First-principles data

BaHo₂S₄ (Pnma) by r²SCAN+rVV10 (remark: 4f levels left out) -> linear pressure coefficient of Eg -39.7 meV/GPa, calculated V(dE_g/dV) 2.69 eV, calculated change in the smallest direct energy gap per unit volumetric strain 2.69 eV, incompressibility K 67.8 GPa
LaHfNbO6 (P-31c) by r²SCAN -> linear pressure coefficient of Eg 8.6 meV/GPa, calculated V(dE_g/dV) -1.14 eV, calculated change in the smallest direct energy gap per unit volumetric strain -1.65 eV, incompressibility K 132 GPa